Calculated properties

[binary-encounter-Bethe (BEB) theory on G0W0 levels//ωB97X-D3(BJ)] gaseous Si(NCO)2, name: bis(isocyanato)silicon (remark: not checked against measurements): total electron-impact ionization cross section at 10 eV = 0.0232 Å², total electron-impact ionization cross section at 12 eV = 0.341 Å², total electron-impact ionization cross section at 15 eV = 1.41 Å², total electron-impact ionization cross section at 20 eV = 3.64 Å², total electron-impact ionization cross section at 30 eV = 7.41 Å², total electron-impact ionization cross section at 50 eV = 10.9 Å²
[binary-encounter-Bethe (BEB) theory on G0W0 levels//ωB97X-D3(BJ)] gaseous SiCl(OEt), name: chloro(ethoxo)silicon (remark: not checked against measurements): total electron-impact ionization cross section at 10 eV = 0.0353 Å², total electron-impact ionization cross section at 12 eV = 0.456 Å², total electron-impact ionization cross section at 15 eV = 2.01 Å², total electron-impact ionization cross section at 20 eV = 5.21 Å², total electron-impact ionization cross section at 30 eV = 9.73 Å², total electron-impact ionization cross section at 50 eV = 13.3 Å²
[binary-encounter-Bethe (BEB) theory on G0W0 levels//ωB97X-D3(BJ)] gaseous GeMe3(acac), name: (acetylacetonato)trimethylgermane (remark: not checked against measurements): total electron-impact ionization cross section at 10 eV = 0.275 Å², total electron-impact ionization cross section at 12 eV = 1.23 Å², total electron-impact ionization cross section at 15 eV = 3.81 Å², total electron-impact ionization cross section at 20 eV = 10.4 Å², total electron-impact ionization cross section at 30 eV = 19.9 Å², total electron-impact ionization cross section at 50 eV = 27.7 Å²
[binary-encounter-Bethe (BEB) theory on Hartree-Fock orbitals with an ωB97M-V threshold] gaseous Te(OiPr)2, name: diisopropoxotellurium (remark: not checked against measurements): total electron-impact ionization cross section at 10 eV = 0.630 Å², total electron-impact ionization cross section at 12 eV = 1.26 Å², total electron-impact ionization cross section at 15 eV = 3.04 Å², total electron-impact ionization cross section at 20 eV = 7.84 Å², total electron-impact ionization cross section at 30 eV = 15.2 Å², total electron-impact ionization cross section at 50 eV = 21.5 Å²
[binary-encounter-Bethe (BEB) theory on G0W0 levels//ωB97X-D3(BJ)] gaseous Ni(allyl)(hfac), name: (allyl)(hexafluoroacetylacetonato)nickel (remark: not checked against measurements): total electron-impact ionization cross section at 10 eV = 0.236 Å², total electron-impact ionization cross section at 12 eV = 0.895 Å², total electron-impact ionization cross section at 15 eV = 2.39 Å², total electron-impact ionization cross section at 20 eV = 6.84 Å², total electron-impact ionization cross section at 30 eV = 15.6 Å², total electron-impact ionization cross section at 50 eV = 24.8 Å²
[binary-encounter-Bethe (BEB) theory on G0W0 levels//ωB97X-D3(BJ)] gaseous SnH(OMe), name: hydrido(methoxo)tin (remark: not checked against measurements): total electron-impact ionization cross section at 10 eV = 0.219 Å², total electron-impact ionization cross section at 12 eV = 1.00 Å², total electron-impact ionization cross section at 15 eV = 2.26 Å², total electron-impact ionization cross section at 20 eV = 4.56 Å², total electron-impact ionization cross section at 30 eV = 7.47 Å², total electron-impact ionization cross section at 50 eV = 9.52 Å²
[binary-encounter-Bethe (BEB) theory on G0W0 levels//ωB97X-D3(BJ)] gaseous PCl2(SMe), name: dichloro(methanethiolato)phosphine (remark: not checked against measurements): total electron-impact ionization cross section at 10 eV = 0.0194 Å², total electron-impact ionization cross section at 12 eV = 0.765 Å², total electron-impact ionization cross section at 15 eV = 2.94 Å², total electron-impact ionization cross section at 20 eV = 7.14 Å², total electron-impact ionization cross section at 30 eV = 12.7 Å², total electron-impact ionization cross section at 50 eV = 16.8 Å²
[binary-encounter-Bethe (BEB) theory on G0W0 levels//ωB97X-D3(BJ)] gaseous SnCl2I, name: dichloroiodotin (remark: not checked against measurements): total electron-impact ionization cross section at 10 eV = 0.0758 Å², total electron-impact ionization cross section at 12 eV = 0.890 Å², total electron-impact ionization cross section at 15 eV = 3.71 Å², total electron-impact ionization cross section at 20 eV = 7.94 Å², total electron-impact ionization cross section at 30 eV = 13.0 Å², total electron-impact ionization cross section at 50 eV = 16.1 Å²